First-principles data

isolated slab of 6 cation layers cleaved from bulk rutile GeO2 (P42/mnm) along the (110) plane, 2×1 cell, bare, doped with 2 N for O and 1 O vacancy per 36 Å² cell, dopants in the outermost cation layer by LDA on r²SCAN+rVV10 geometries (remark: the same calculation in r2SCAN+rVV10 missed its lab check) => segregation energy from the film's middle (negative if favorable) -0.895 eV per N
Pca2_1 ZrO2 (111) slab in vacuum (6 cation layers), polar axis c, with 1 × (OH⁻ added on the positive face and H⁺ added on the negative face), doped with 2 N for O and 1 O vacancy per 46 Å² cell, dopants in the outermost cation layer at the polarization's positive face by LDA on r²SCAN+rVV10 geometries (remark: the same calculation in r2SCAN+rVV10 missed its lab check; includes a lasting rearrangement of the host; the doped film is only metastable with the dopants in the middle) => segregation energy from the film's middle (negative if favorable) -0.822 eV per N